DFT results

We ran PBEsol ΔSCF on HSE06 geometries on an O atom (bonded to 2 Si at 1.61 to 1.65 Å with an angle of 138°; 3.4 Å from the defect's centre; 0.8 Å into the amorphous SiO2 from the Si/SiO2 interface at the channel's lower face) at a Si dangling bond (backed by three Si) (charge 0; spin moment 1 μB; 0.7 Å into the Si from the Si/SiO2 interface at the channel's lower face) in a stack of Si(001)/SiO2/Al2O3 stack (remark: atoms' shifts narrowly missed their lab check; one small model of the interface) and found that its initial-state part of the O 1s shift (relative to the mean line inside the amorphous SiO2 on the channel's upper face without the defect) is -0.20 eV and its final-state (screening) part of the O 1s shift (relative to the mean line inside the amorphous SiO2 on the channel's upper face without the defect) is -0.84 eV.
We ran r2SCAN ΔSCF on r2SCAN+rVV10 geometries on an O atom (in C3CoNO4; bonded to N, and to Si of the surface) of reacted Co(CO)3(NO) (inserted into a surface Si-Si bond) on (2×1)-reconstructed Si(100) surface with each dimer atom capped by one H (adsorbate coverage of 0.85 per nm²) (remark: not checked against measurements; other products may be lower) and found that its ΔBE_initial(O 1s) vs. O bonded to N in Co(CO)3(NO)(g) is -2.22 eV.
When a surface O atom (bonded to Ga and In, and to O of the adsorbate; 2.3 Å below the adsorbate-free surface's top heavy atom) beside adsorbed atomic O on bare amorphous InGaZnO4 (coverage 0.86 per nm²) is calculated with r2SCAN ΔSCF on r2SCAN+rVV10 geometries (remark: its lab check passed, but had no case like this; one small patch, and a learned potential made the glass; a bond of the surface opens), the O 1s XPS shift due to initial-state effects, measured from the substrate's own peak is 1.84 eV.
When an O atom (bonded to H and C, and to Ti of the surface; donating an H bond to N) of intact adsorbed iPrOH on clean TiN(100) slab (adsorbate coverage of 0.86 per nm²) is calculated with r2SCAN ΔSCF on r2SCAN+rVV10 geometries (remark: not checked against measurements), the initial-state part of the O 1s shift (relative to O bonded to H and C in gaseous iPrOH, after adding the adsorbate-free surface's work function) is 1.13 eV.
We ran r2SCAN ΔSCF on r2SCAN+rVV10 geometries on an O atom (in CH3O3S; bonded to S; accepting an H bond from O) of the adsorbed product of the step OH* + MeSO3H → O3SMe* + H2O on hydroxylated hexagonal La2O3(0001) surface at a coverage of 10.0 OH nm⁻² (adsorbate coverage of 0.83 per nm²) (remark: not checked against measurements; one of several forms of this termination; the surface is metastable, as it has a lower form; the product may have lower forms) and found that its initial-state part of the O 1s shift (relative to O bonded to S in gaseous MeSO3H) is -0.89 eV.
We ran PBEsol ΔSCF on HSE06 geometries on an O atom (bonded to 1 C at 1.39 Å and 1 Si at 1.64 Å with an angle of 104°; bonded to the added C; 2.0 Å into the amorphous SiO2 from the interface at the C face (000-1) of 4H-SiC) at interstitial C (charge -1; spin moment 1 μB; 1.8 Å into the amorphous SiO2 from the interface at the C face (000-1) of 4H-SiC) in a stack of SiO2 on the polar faces of 4H-SiC (remark: atoms' shifts narrowly missed their lab check; one small model of the interface) and found that its O 1s initial-state shift referenced to the same atom without the defect is -0.30 eV and its final-state (screening) contribution to the O 1s binding energy shift relative to the same atom in the defect-free structure is -0.30 eV.
When an O atom (in C6H18N3O3Zr; bonded to 2 O) of the adsorbed product of the step O-Zr(NMe2)3* + O3 → O-Zr(NMe2)2(NMeCH2-OOOH)* (earlier: Zr(NMe2)4 binds at O-H and loses NMe2 as HNMe2) on hydroxylated monoclinic ZrO2(-111) surface (4.5 bridging OH/nm²) (adsorbate coverage of 0.75 per nm²) is calculated with r2SCAN ΔSCF on r2SCAN+rVV10 geometries (remark: its lab check passed, but had no case like this; the product may have lower forms), the O 1s XPS shift due to initial-state effects, measured from the substrate's own peak is 4.44 eV.
We ran r2SCAN ΔSCF on r2SCAN+rVV10 geometries on a surface O atom (bonded to Si, and to O of the adsorbate; 2.3 Å below the adsorbate-free surface's top heavy atom) beside adsorbed atomic O on α-cristobalite SiO2(101) with 4.9 single silanols per nm² (coverage 0.61 per nm²) (remark: its lab check passed, but had no case like this; at best metastable, as a reacted form is lower; a bond of the surface opens) and found that its O 1s XPS shift due to initial-state effects, measured from the substrate's own peak is 1.34 eV.
We ran r2SCAN ΔSCF on r2SCAN+rVV10 geometries on an O atom (in C6H18HfN3O3; bonded to 2 O) of the adsorbed product of the step O-Hf(NMe2)3* + O3 → O-Hf(NMe2)2(NMeCH2-OOOH)* (earlier: Hf(NMe2)4 binds at O-H and loses NMe2 as HNMe2) on hydroxylated monoclinic HfO2 (-111) facet with 2.3 terminal OH and 2.3 μ-OH groups per nm² (adsorbate coverage of 0.76 per nm²) (remark: not checked against measurements; the product may have lower forms) and found that its initial-state part of the O 1s shift (relative to O bonded to 2 O in gaseous O3) is -4.58 eV.
When an O atom (in ClMoO2; bonded to Mo, and to Y of the surface) of reacted MoO2Cl2 (split into ClMoO2 (on O and Y) and Cl (on Y)) on pristine bixbyite-type Y2O3(111) (adsorbate coverage of 0.52 per nm²) is calculated with r2SCAN ΔSCF on r2SCAN+rVV10 geometries (remark: not checked against measurements; other products may be lower), the ΔBE_initial(O 1s) vs. O bonded to Mo in MoO2Cl2(g) is -2.07 eV.
We ran PBEsol ΔSCF on HSE06 geometries on an O atom (bonded to 1 Si at 1.63 Å and 2 Hf at 2.02 to 2.35 Å; 3.3 Å from the defect's centre; at the interface) at an O vacancy (charge -1; spin moment 1 μB; 0.2 Å into the monoclinic HfO2 from the interface) in a stack of amorphous SiO2 with a monoclinic HfO2(001) overlayer (remark: atoms' shifts narrowly missed their lab check; one small model of the interface) and found that its O 1s initial-state shift referenced to the same atom without the defect is -0.29 eV and its final-state (screening) contribution to the O 1s binding energy shift relative to the same atom in the defect-free structure is -0.01 eV.
When an O atom (bonded to Mo; accepting an H bond from N; one of 2 alike) of intact adsorbed MoO2Cl2 on AlN(0001) with 75% NH2 and 25% NH3 on the top-layer Al sites (adsorbate coverage of 1.00 per nm²) is calculated with r2SCAN ΔSCF on r2SCAN+rVV10 geometries (remark: not checked against measurements; the slab has an unscreened polarization field), the ΔBE_initial(O 1s) vs. O bonded to Mo in MoO2Cl2(g) is -1.62 eV.
When an O atom (bonded to 1 Al at 1.86 Å and 2 Zr at 2.05 to 2.13 Å; 2.9 Å from the defect's centre; 1.6 Å into the amorphous ZrO2 from the interface) at an O vacancy (charge +1; spin moment 1 μB; 3.1 Å into the amorphous ZrO2 from the interface) in a stack of amorphous ZrO2 on amorphous Al2O3 is calculated with PBEsol ΔSCF on HSE06 geometries (remark: atoms' shifts narrowly missed their lab check; one small model of the interface; includes a wider rearrangement of the stack), the O 1s initial-state shift referenced to the same atom without the defect is 0.55 eV and the final-state (screening) contribution to the O 1s binding energy shift relative to the same atom in the defect-free structure is -0.03 eV.
We ran PBEsol ΔSCF on HSE06 geometries on an O atom (bonded to 2 Si at 1.65 to 1.71 Å with an angle of 142°; 2.9 Å from the defect's centre; 1.2 Å into the amorphous SiO2 from the Si/SiO2 interface at the channel's upper face) at a Si dangling bond (backed by three Si) (charge 0; spin moment 1 μB; 1.1 Å into the Si from the Si/SiO2 interface at the channel's upper face) in a stack of HfO2/nitrided SiO2 on Si(001) (remark: atoms' shifts narrowly missed their lab check; one small model of the interface) and found that its O 1s initial-state shift referenced to the same atom without the defect is -0.01 eV and its final-state (screening) contribution to the O 1s binding energy shift relative to the same atom in the defect-free structure is -0.06 eV.
We ran PBEsol ΔSCF on HSE06 geometries on an O atom (bonded to 2 Si at 1.61 to 1.63 Å with an angle of 166°; 1.6 Å from the defect's centre; 0.4 Å into the amorphous SiO2 from the interface) at a Si dangling bond (backed by two Si and one O) (charge 0; spin moment 1 μB; 0.8 Å into the Si0.75Ge0.25 from the interface) in a stack of SiO2/Si0.75Ge0.25(001) stack with the Si0.75Ge0.25 coherently strained to silicon (remark: atoms' shifts narrowly missed their lab check; one small model of the interface; the alloy is an ordered stand-in) and found that its initial-state O 1s CLS vs. the mean line of the defect-free a-SiO2 interior is 0.11 eV and its final-state contribution to the O 1s core-level shift relative to the mean line inside defect-free amorphous SiO2 is -1.16 eV.
When an O atom (bonded to 1 Si at 1.68 Å, 1 Zr at 2.06 Å and 1 Hf at 2.26 Å; 2.1 Å from the defect's centre; 0.1 Å into the amorphous SiO2 from the interface) at an O vacancy (charge -1; spin moment 1 μB; 0.3 Å into the orthorhombic Hf0.5Zr0.5O2 from the interface) in a stack of Hf0.5Zr0.5O2 (orthorhombic, (100) orientation) on SiO2 (amorphous) is calculated with PBEsol ΔSCF on HSE06 geometries (remark: atoms' shifts narrowly missed their lab check; one small model of the interface; the alloy is an ordered stand-in; includes this model's interface dipole), the initial-state part of the O 1s shift (relative to the mean line inside the orthorhombic Hf0.5Zr0.5O2 without the defect) is -0.40 eV and the final-state (screening) component of the O 1s binding-energy shift with respect to the mean peak position inside the orthorhombic Hf0.5Zr0.5O2 without the defect is 0.30 eV.